First-principles data

| formula | symmetry | system | functional | remark | result |
|---|---|---|---|---|---|
| Na₄O₅Te | P1̄ | ε_biax = -1.2% in the (100) plane | PBE | - | longest Na bond length in the first coordination shell 2.695 angstrom; strain along the (100) plane normal 0.535 % |
| FeMnNaO₄ | Imma | +0.75% [001] uniaxial strain | PBE | - | longest Na bond length in the first coordination shell 2.176 angstrom; average lateral strain -0.315 % |
| LiMn₂NaS₄ | Pmm2 | ε_biax = +0.5% in the (001) plane | PBE | not the ground state | longest Na bond length in the first coordination shell 2.859 angstrom; strain along the (001) plane normal -0.379 % |
| MnNaO₂ | P2/c | ε_biax = -1.6% in the (010) plane | PBEsol | - | longest Na bond length in the first coordination shell 2.370 angstrom; strain along the (010) plane normal 0.938 % |
| Br₄Na₂Zn | Pnma | - | r²SCAN | - | longest Na bond length in the first coordination shell 3.008 angstrom |
| NaNiO₂ | P2₁/c | ε_biax = +1% in the (001) plane | PBEsol | - | longest Na bond length in the first coordination shell 2.454 angstrom; strain along the (001) plane normal -0.748 % |
| NaSb₂Se₄Tl | C2/m | +1% [001] uniaxial strain | PBEsol | - | longest Na bond length in the first coordination shell 3.042 angstrom; average lateral strain -0.338 % |
| C₂NaO₆Y | C2 | -1.6% [100] uniaxial strain | PBE | - | longest Na bond length in the first coordination shell 2.595 angstrom; average lateral strain 0.382 % |
| FeNa₂O₃ | Cmc2₁ | ε_biax = -0.5% in the (001) plane | PBEsol | - | longest Na bond length in the first coordination shell 2.381 angstrom; strain along the (001) plane normal 0.617 % |
| LaNaO₆Ti₂ | Amm2 | ε_biax = -1.2% in the (010) plane | PBEsol | - | longest Na bond length in the first coordination shell 2.819 angstrom; strain along the (010) plane normal 0.925 % |
| F₆LiMg₂Na | Amm2 | at p = 5 GPa | r²SCAN | - | longest Na bond length in the first coordination shell 2.533 angstrom; (V − V0)/V0 -5.920 % |
| honeycomb IrNa₂O₃ | - | ε_biax = -3% in the (001) plane | PBE | - | longest Na bond length in the first coordination shell 2.476 angstrom; strain along the (001) plane normal 2.253 % |
| H₃NaNbO | P1̄ | at p = 3 GPa | PBE | - | longest Na bond length in the first coordination shell 2.455 angstrom; (V − V0)/V0 -9.140 % |
| Na3BiO4 | Cmmm | -1.6% biaxial strain in the (001) plane | PBEsol | - | longest Na bond length in the first coordination shell 2.598 angstrom; strain along the (001) plane normal 0.631 % |
| As₂Cl₂Na₃Sb | Fmm2 | at p = 1.5 GPa | PBEsol | - | longest Na bond length in the first coordination shell 3.457 angstrom; (V − V0)/V0 -5.161 % |
| Br₂HNaZn | Pmmm | at p = 15 GPa | PBEsol | - | longest Na bond length in the first coordination shell 2.847 angstrom; (V − V0)/V0 -20.60 % |
| α-NaO₃V | C2/c | ε_biax = +1% in the (001) plane | PBE | - | longest Na bond length in the first coordination shell 2.712 angstrom; strain along the (001) plane normal -0.458 % |
| Na₃Sb | Pmm2 | +1.6% [010] uniaxial strain | r²SCAN | - | longest Na bond length in the first coordination shell 3.715 angstrom; average lateral strain -0.395 % |
| Bi₂Na₃ | C2/c | +1.2% [100] uniaxial strain | PBEsol | - | longest Na bond length in the first coordination shell 4.012 angstrom; average lateral strain -0.353 % |
| NaFeO2 | C2/m | +1.6% biaxial strain in the (100) plane | PBE | - | longest Na bond length in the first coordination shell 2.445 angstrom; strain along the (100) plane normal -1.108 % |
| perovskite F₃NaZn | - | - | r²SCAN | - | longest Na bond length in the first coordination shell 2.741 angstrom |
| Na4SiO4 | P-1 | -2% uniaxial strain along [010] | PBE | - | longest Na bond length in the first coordination shell 2.503 angstrom; average lateral strain 0.500 % |
| NaN3 | C2/m | at 3 GPa | PBEsol | - | longest Na bond length in the first coordination shell 2.439 angstrom; (V − V0)/V0 -12.69 % |
| α-NaOH | Cmcm | -1.5% uniaxial strain along [100] | PBE | - | longest Na bond length in the first coordination shell 2.433 angstrom; average lateral strain 0.387 % |